Computed values

trigonal KInO$_2$ [P$\bar{3}$m1, no. 164] | LDA (remark: doubtful) | hole effective mass m$_h$* harmonically averaged over directions 1.387 m0
tetragonal TaGe$_2$ [P4/nmm, no. 129] | r²SCAN | electrical resistivity at 300 K 27.6 micro-ohm cm; vs lab value: TaGe2 (CrSi2 type, P6222): resistivity = 35 μΩ cm (298 K)
tetragonal CaCuTeF [P4/nmm, no. 129], (001)-plane biaxial strain: -0.75% | r²SCANh | cell volume per atom 18.7 Å3/atom
LiAgIn2Te4 [I-4] | PBEsol | effective mass of electrons 0.10 m0
tetragonal BeSe [P4/nmm, no. 129], +1% axial strain along [100] at fixed cross-section | r²SCAN+D3(BJ) | strain-induced change in total energy 0.745 meV/atom | stress along the uniaxial loading direction (positive for tension) 1.280 GPa
orthorhombic KRbGeAs$_2$ [Ima2, no. 46] | rev-vdW-DF2 (remark: doubtful: it includes the strain energy of another functional's geometry) | formation enthalpy -0.40 eV per atom
trigonal TiSnPtSe$_6$ [P3m1, no. 156] | r²SCAN+D3(BJ) | a-axis lattice constant 3.704 Å | lattice constant c 17.61 Å | density 6.628 g/cm^3 | ⟨d$_{NN}$⟩ 2.590 Å
PtAu [P4/mmm], 1 + 1 superlattice | EAM (force field) (remark: doubtful: it relaxed to a cell whose proportions differ from the given one's by over 8%) | cell volume per atom 16.0 Å3/atom
rhombohedral CsTlO$_2$ [R3m, no. 160] | PBEsol | calculated E$_{gap}$ 1.13 eV
CsKNaLuF6 [I-4] | HISS+SOC | Γ-point frequency of the computational cell's topmost phonon branch 490.0 cm-1
hexagonal Fe$_3$Cu [P6$_3$/mmc, no. 194] | PBEsol (remark: without LO-TO splitting) | top zone-centre optical mode 319 cm-1
Mg2Co3Ga [R-3m], +1% biaxial strain in the (0001) plane | r²SCAN+rVV10 | net magnetic moment μ 0.70 μ_B/atom
In2Al2P3As [Pmm2] | PBEsol (remark: without LO-TO splitting) | top zone-centre optical mode 414 cm-1
InAlS3 [C2/m] | HSE06+D3(BJ) (remark: without LO-TO splitting) | top zone-centre optical mode 513 cm-1
tetragonal InAl$_2$BN$_4$ [P$\bar{4}$2m, no. 111], at 10 GPa | PET-OMAD-S+D3(BJ) (machine-learned potential) | lattice thermal conductivity (κ$_{xx}$ + κ$_{yy}$ + κ$_{zz}$)/3 at 300 K 68.61 W/m-K | in-plane (⊥ c) lattice thermal conductivity at 300 K 71.38 W/m-K | c-axis component of the lattice thermal conductivity tensor at 300 K 63.08 W/m-K | Tr(κ$_L$)/3 at 300 K with zero isotopic mass variance 69.40 W/m-K
orthorhombic V$_5$Ir [Cmmm, no. 65] | SevenNet-0 (machine-learned potential) | formation enthalpy -0.28 eV per atom